* Ti2Ni3Cu in P-3m1, neutral Ni-on-Ti antisite, 36-atom cell: AM05 (remark: doubtful: a reported test of magnetic order or of stability may not show what is said of it) average DOS within approximately ±0.4 eV of the Fermi level 0.825 states/eV per atom
* barium nitride hydride in R3m, neutral H vacancy defect, 28-atom cell, from the pure elements: HSE06 hybrid DFT (remark: doubtful: it includes the strain energy of another functional's geometry) defect formation energy 0.97 eV
* Cr2As(100) surface in P4/nmm, 5.2 Å film: DFT-LDA (remark: doubtful) net magnetic moment μ 1.21 μB/atom
* LaAg2AlIn in P4/mmm: revTPSS (remark: doubtful: it includes the strain energy of another functional's geometry) formation energy per atom -0.30 eV per atom
* Y3Si4 in Cmcm, Ga incorporated on the Si sublattice (next to 2 Si), 1 in 16: DFT (PBEsol) substitution energy 0.50 eV
* Rh4Zn2SnSi in P4/mmm, Bi substituting for Sn, 1 in 4: DFT (PBEsol) substitution energy 1.67 eV
* Pt5Cu7(010) surface in C2/m, 8.1 Å film: r2SCAN meta-GGA workfunction 4.74 eV
* PbN3Cl in P21/m, S incorporated on the Cl sublattice, 1 in 6: DFT-LDA (remark: doubtful: the moment doesn't fit the electron count, so bands are partly filled on this k-mesh) net μ_spin per cell 0.504 μB, largest single-site spin moment (m_max) 0.198 μB
* IrCu3 in P63/mmc, neutral Ir vacancy, 24-atom cell, Cu-rich: optB88-vdW (remark: doubtful: it includes the strain energy of another functional's geometry) defect formation energy 0.60 eV
* In4Bi3 in R-3, neutral C at an interstitial site, 28-atom cell, In-rich: SG4 (remark: doubtful: it includes the strain energy of another functional's geometry) defect formation energy 2.89 eV
* HfTiNi2SiGe in Cm: SevenNet-l3i5 (machine-learned potential) bulk modulus B_0 151 GPa
* ZrNb2Pt in Ama2: r2SCAN-L formation energy per atom -0.45 eV per atom
* Ti4AuZnC2 in P-6m2, (11-20) surface, 7.6 Å film: r2SCAN+SOC workfunction 3.43 eV
* InAlS2 in Pnma: rVV10 Voigt–Reuss–Hill shear modulus 12.44 GPa, VRH-averaged elastic modulus E 31.79 GPa, Poisson's ratio ν_H in the Hill approximation 0.278
* WFeIr6 in P4/mmm, Pt incorporated on the Ir sublattice (site 2 of 2), 1 in 24: DFT (PBEsol) length of lattice vector a 5.404 Å, cell parameter along the c axis 3.825 Å, ⟨d⟩ from the doped site to its 12 NNs 2.717 Å, volume change per atom 0.210 %
* Ti4SnPN2(11-20) surface in P-6m2, 4.7 Å film: DFT (PBEsol) average DOS within approximately ±0.2 eV of the Fermi level 0.608 states/eV per atom
* LaIr2In2(100) surface in I4/mmm, 8.6 Å film: HSEsol+SOC (remark: doubtful: it includes the strain energy of another functional's geometry) surface energy γ 1.27 J/m2
* LaNi2SbN(100) surface in Cmcm, 3.8 Å film: MGGAC average DOS within approximately ±0.2 eV of the Fermi level 0.530 states/eV per atom
* Pt5TlAs in P4/mmm, neutral Pt-on-As antisite, 28-atom cell, from the pure elements: vdW-DF-C09 (remark: doubtful: it includes the strain energy of another functional's geometry) defect formation energy 2.09 eV
* RuCuZn2 in Fm-3m: HSE06 hybrid DFT average DOS within approximately ±0.2 eV of the Fermi level 0.197 states/eV per atom, avg. Fermi velocity v_F 8.747 10⁵ m/s
* AgMnBr3 in C2/m: DFT (PBEsol) formation energy per atom -0.65 eV per atom
* ScCl in R-3m: vdW-DF-C09 average DOS within approximately ±0.2 eV of the Fermi level 1.768 states/eV per atom, avg. Fermi velocity v_F 0.956 10⁵ m/s
* Ge2SnSi3C6 in P1: HSE06 hybrid DFT electron effective mass 0.33 m0
* Y3RhPd2InSn2(110) surface in Amm2, 7.1 Å film: HISS workfunction 3.51 eV
* lithium hexafluorostannate(001) surface in P42/mnm, 9.2 Å film: MS-PBEl E_vac − E_VBM 8.82 eV
* Pt4Cu5 in I4/mmm, (100) surface, 15.8 Å film: r2SCAN meta-GGA average DOS within approximately ±0.2 eV of the Fermi level 0.721 states/eV per atom
* Pd4CuAl3 in P4/mmm: SCAN+rVV10 (remark: doubtful) average DOS within approximately ±0.2 eV of the Fermi level 0.299 states/eV per atom
* Pd8BiP3 in Cm: HSE06 hybrid DFT computed band gap E_g 0.00 eV
* Sr5Ca in P-62m: DFT (PBEsol) elastic stiffness coefficient c33 29.88 GPa, elastic stiffness coefficient c44 6.98 GPa, Poisson's ratio ν_H in the Hill approximation 0.256, polycrystalline longitudinal sound velocity 2.937 km s⁻¹, transverse wave speed c_T in a polycrystalline solid 1.682 km s⁻¹, Debye characteristic temperature from elastic data 150.8 K
* platinum monoboride(11-20) surface in P-3m1, 7.7 Å film: HISS+SOC workfunction 5.33 eV
* Mg6VFeO8 in P4/mmm, neutral Mg vacancy (site 3 of 3), 32-atom cell, from the pure elements: DFT (PBEsol) defect formation energy 2.10 eV
* Sr2Ca4La in P3m1: r2SCAN meta-GGA length of lattice vector a 3.991 Å, cell parameter along the c axis 23.25 Å